Computed values

*CH3NCH → *CH3NC + *H over Mo(321) by RPBE//rev-vdW-DF2 (remark: not checked against measurements) → energy of reaction with all species adsorbed separately -0.43 eV
reaction NH3* → NH2* + H* on Ru(0001) precovered with 1.9 chd per nm², 1.59 nm² cell, chd: 1,3-cyclohexadiene by r²SCAN+rVV10//rev-vdW-DF2 (remark: not checked against measurements) → energy of reaction with all species adsorbed separately -0.32 eV